DFT results

Task: estimate the rev-vdW-DF2 on r²SCAN+rVV10 geometries result for one Cr atom on free-standing monolayer 1H-WSe2 with one W vacancy (remark: the same calculation in r2SCAN+rVV10 missed its lab check).
Answer: maximum binding energy over all sites, relative to the free atom (positive = bound) 9.25 eV and ΔE at the most stable site, relative to an adatom on the defect-free sheet -8.37 eV

Task: estimate the LAK on r²SCAN geometries result for an H atom (of a hydroxyl; nearest O at 1.013 and 1.58 Å; its O has In at 2.17 Å (which has 6 O), In at 2.19 Å (6 O), In at 2.24 Å (6 O)) at interstitial H (charge +1; as a hydroxyl; nearest metals In at 2.4 Å, In at 2.6 Å, In at 2.7 Å, In at 2.7 Å and Ga at 2.9 Å) in In-Ga-O in the amorphous phase (In:Ga at. ratio 2:1) (remark: such values missed their lab check, which had only other elements; a learned potential made the glass).
Answer: ²H quadrupolar coupling constant (C_Q) 0.162 MHz and quadrupolar asymmetry 0.10

Q: What does rev-vdW-DF2//r²SCAN+rVV10 give for the reaction O-H* + TiCl4 → O-TiCl3* + HCl (first ligand exchange) on hydroxylated anatase TiO$_2$(001), OH_t density = 4.7 nm⁻² (t = terminal) (surface cell area 1.28 nm²) (remark: not checked against measurements)?
A: The reaction energy ΔE, separated reactants → separated products, at the most favorable site found is -0.22 eV.

Q: What does optB88-vdW//r²SCAN+rVV10 give for HfCl4 adsorbed on a full inhibitor layer of butylphosphonic acid (bound by BuPO3H2 → PC4H10O3* + ½ H2; 5.6 per nm²), less one molecule per cell, on bare TiN(100) surface (1.78 nm² surface unit cell) (remark: not checked against measurements)?
A: The energy of molecular adsorption, with negative values meaning bound is -0.62 eV.

Q: What does rev-vdW-DF2 give for SiH$_3$ on Mo(110) with 3.6 preadsorbed Br atoms per nm² (1.12 nm² surface supercell) (remark: an adsorbed state may be short-lived)?
A: The shortest Si-Mo distance (adsorbate Si, surface Mo) is 2.46 Å, the shortest H-Mo distance (adsorbate H, surface Mo) is 1.81 Å and the r$_{max}$(Si–H), adsorbate-internal bonds is 1.80 Å.

Task: estimate the r²SCAN+rVV10 result for NH2 adsorbed on bare Pd(111) (coverage 0.95 per nm², intact).
Answer: surface preparation energy (distortion to the adsorption geometry) 0.10 eV, deformation energy of the adsorbate 0.03 eV, interaction energy of the strained adsorbate and surface in the distortion/interaction analysis -2.76 eV, nonlocal dispersion contribution to the adsorption energy -0.18 eV, adsorption-induced change in zero-point energy 0.19 eV and ω$_{max}$ of the adsorbate (harmonic) 3527 1/cm

Task: estimate the ωB97M-V/SMD//B3LYP-D4 result for Zr-N bond breaking at the oxidized surface of zirconium nitride (modeled by the cluster ZrF$_3$-NHZr(OH)$_3$) by an aqueous F⁻ etchant (3 added explicit waters, c(etchant) = 1 mol/L, via initial addition of the new group to the metal) (remark: this method missed its lab check; the metal has fewer neighbors than in many solids, so may react far more easily than its film; the metal may hold too few waters; ωB97M-V's barriers on metals are below measured ones; forms with a further bridge, which can be much lower, were left out).
Answer: overall free-energy barrier ΔG‡ (25 °C, largest climb from the reactants or any earlier minimum) 84.0 kJ mol⁻¹ and log10 k (Eyring, per bond, k in s⁻¹, 25 °C, 1 M etchant) -1.9

Q: What does HISS give for substitutional Sb on the Ga site ($\mathrm{Sb_{Ga}}$) in wurtzite GaN (net spin moment: 0 μB for charge +2, 1 μB for charge +1) (remark: such values missed their lab check)?
A: The lattice relaxation energy in charge state +2, starting from the relaxed structure of charge state +1 is 1.10 eV, the Huang–Rhys factor S for relaxation in charge state +2 from the geometry of charge state +1 is 24, the effective phonon energy at charge +2, +2/+1 configuration coordinate is 43 meV, the effective phonon energy at charge +1, +2/+1 configuration coordinate is 38 meV and the full width at half maximum of the emission band at 0 K for hole capture at charge +1 is 0.54 eV.